First-principles data

Q: What does r2SCAN give for Pb substituting for In (5-fold site) in Mg3In2O6 in R3m (1 in 6) (remark: doubtful: the cells may differ in a second way, such as a distortion that only some of them made, so their differences needn't come from the stated change)?
A: The lattice parameter along the a axis is 3.434 Å, the c is 41.81 Å and the average nearest-neighbor distance at the 5-coordinate dopant site is 2.188 Å.

Q: What does r2SCAN give for a Ga-on-Cd substitution (Ga<sub>Cd</sub>) (next to 4 Te) in ordered CdSe<sub>0.25</sub>Te<sub>0.75</sub> in Amm2, orthorhombic (dopant: Ga, 6.25%)?
A: The lattice parameter along the a axis is 4.605 Å, the length of lattice vector b is 9.099 Å, the c is 12.80 Å, the average nearest-neighbor distance at the 4-coordinate dopant site is 2.719 Å and the change in cell volume per atom is -0.234 %.